According to HSE06 hybrid DFT, cubic MnZrF6 (Fm-3m) (under biaxial strain of -1% in the (001) plane) has a magnetization M of 0.62 μ_B/atom.